First-principles data

crystal; space group; system; functional; remark; surface formation energy [J/m^2]
IrNiSi₂; Pmc2₁; (010) surface, thickness t = 11.9 Å; LDA; doubtful: it includes the strain energy of another functional's geometry; 3.24
ilmenite-type ZnSnO₃; R3̄; (0001) surface, thickness t = 14.3 Å; LDA; doubtful: it includes the strain energy of another functional's geometry; 0.51
Cs₂CaZnBr₆; Fm3̄m; (110) surface, thickness t = 15.7 Å; PET-OMat-S (machine-learned potential); -; 0.16
Co2Cu; C2/m; (100) surface, 9.0 Å film; MACE-MPA-0 (machine-learned potential); -; 2.00